Computed values

In, (001) surface slab, thickness ~13 Å, Zn replacing the outermost In atoms by PBE (remark: doubtful) → density of states within about 0.2 eV of the Fermi level 0.403 states/eV per atom
(100) Pd2Ni3 surface [C2/m], 11.2 Å slab by PBE → density of states within about 0.2 eV of the Fermi level 1.629 states/eV per atom, spin polarisation near the Fermi level -79.37 %, largest spin moment on one atom 0.862 μB
MoRuN2 [P63/mmc], (11-20) surface, 7.1 Å film by r2SCAN+rVV10 → density of states within about 0.2 eV of the Fermi level 0.523 states/eV per atom
(10-10) TaTiB2 surface [R-3m], 5.6 Å slab by PBE → density of states within about 0.2 eV of the Fermi level 0.534 states/eV per atom
(110) W6C5 surface [C2/m], 13.1 Å slab by PBE → density of states within about 0.2 eV of the Fermi level 0.387 states/eV per atom
L12 AlFe3 by r2SCAN+rVV10 → density of states within about 0.2 eV of the Fermi level 0.352 states/eV per atom, mean Fermi velocity 3.712 10⁵ m/s, spin polarisation near the Fermi level -49.20 %, largest spin moment on one atom 2.500 μB [experimental value: AlFe3 (Fm-3m): ordered moment 2.14 μB (for Fe, Fe I site)]
EuCo2Si2 [I4/mmm] by PBE (remark: doubtful) → density of states within about 0.2 eV of the Fermi level 1.042 states/eV per atom, spin polarisation near the Fermi level 50.92 %
ZrMoP2 [P-6m2] by PBEsol (remark: doubtful) → density of states within about 0.2 eV of the Fermi level 0.190 states/eV per atom
(010) MoGeO4 surface [Cmmm], 13.4 Å slab by PBE (remark: not the ground state; doubtful) → density of states within about 0.2 eV of the Fermi level 0.349 states/eV per atom, spin polarisation near the Fermi level 61.90 %
TiSi2, (001) surface slab, thickness ~9 Å, Ta replacing the outermost Ti atoms by PBEsol → density of states within about 0.2 eV of the Fermi level 0.666 states/eV per atom
(110) LuReNiAl surface [F-43m], 4.4 Å slab by vdW-DF → density of states within about 0.2 eV of the Fermi level 0.895 states/eV per atom
Ni3Fe, (111) film, about 8 Å thick by r2SCAN → density of states within about 0.2 eV of the Fermi level 0.540 states/eV per atom, largest spin moment on one atom 3.187 μB
(101) PtGe4 surface [P4/nbm], 3.8 Å slab by PBEsol → density of states within about 0.2 eV of the Fermi level 0.286 states/eV per atom
(001) Sc2AlAs3 surface [Immm], 17.2 Å slab by LDA → density of states within about 0.2 eV of the Fermi level 0.183 states/eV per atom
BaFe2PAs [I4mm], (100) surface, 7.7 Å film by PBEsol (remark: doubtful) → density of states within about 0.2 eV of the Fermi level 1.455 states/eV per atom
(110) HfZrCrN3 surface [I4mm], 4.5 Å slab by PBE → density of states within about 0.2 eV of the Fermi level 0.405 states/eV per atom, spin polarisation near the Fermi level -9.98 %, largest spin moment on one atom 2.410 μB
CoSn2 [I4/mcm], (101) surface, 6.1 Å film by PBE → density of states within about 0.2 eV of the Fermi level 0.729 states/eV per atom
(010) alpha-Ga surface, 7.6 Å slab by r2SCAN+D3(BJ) → density of states within about 0.2 eV of the Fermi level 0.380 states/eV per atom
AuAg [P-6m2], (11-20) surface, 7.3 Å film by PBEsol+D3(BJ) (remark: doubtful) → density of states within about 0.2 eV of the Fermi level 0.359 states/eV per atom
NbSi3C4 [R3m] by r2SCAN → density of states within about 0.2 eV of the Fermi level 0.347 states/eV per atom
(010) MnFeCo2 surface [Immm], 8.1 Å slab by PBEsol → density of states within about 0.2 eV of the Fermi level 1.014 states/eV per atom, spin polarisation near the Fermi level -39.55 %, largest spin moment on one atom 3.442 μB
(0001) hexagonal close-packed Lu surface, 5.5 Å slab by r2SCAN → density of states within about 0.2 eV of the Fermi level 2.435 states/eV per atom
(110) fluorite-type LuH2 surface [Fm-3m], 14.2 Å slab by revPBE+D3(BJ) → density of states within about 0.2 eV of the Fermi level 0.213 states/eV per atom
(10-10) TiMoN2 surface [P-3m1], 7.4 Å slab by revPBE → density of states within about 0.2 eV of the Fermi level 0.565 states/eV per atom
(100) Cu3Al4 surface [C2/m], 4.4 Å slab by PBE → density of states within about 0.2 eV of the Fermi level 0.365 states/eV per atom
CsCl-type LiAg [Pm-3m], (110) surface, 6.7 Å film by LDA → density of states within about 0.2 eV of the Fermi level 0.296 states/eV per atom
(10-10) WC surface [P63mc], 10.8 Å slab by r2SCAN → density of states within about 0.2 eV of the Fermi level 0.309 states/eV per atom
(110) MnFeNi2 surface [P4/mmm], 3.7 Å slab by PBEsol → density of states within about 0.2 eV of the Fermi level 0.979 states/eV per atom, spin polarisation near the Fermi level -53.86 %, largest spin moment on one atom 3.924 μB
(11-20) HfWC surface [P3m1], 4.6 Å slab by PBE → density of states within about 0.2 eV of the Fermi level 0.576 states/eV per atom
(110) MnCoB4 surface [Pmm2], 4.7 Å slab by PBEsol (remark: doubtful) → density of states within about 0.2 eV of the Fermi level 0.557 states/eV per atom
HfW [Pm-3m] by PBEsol → density of states within about 0.2 eV of the Fermi level 1.532 states/eV per atom, mean Fermi velocity 5.117 10⁵ m/s
CdAl2, (100) surface slab, ~7 Å thick ({110} of the parent cubic lattice), outermost Cd replaced by Mg by PBEsol → density of states within about 0.2 eV of the Fermi level 0.426 states/eV per atom